Simulation summary

| crystal | space group | system | method | shortest C-Cu distance [Å] | distance of C from the nearest ideal Cu site (a vacated one) [Å] |
|---|---|---|---|---|---|
| Cu | Fm$\bar{3}$m | C at a vacancy trap site, C adjacent to 5 Cu | r²SCAN | 1.90 | 1.51 |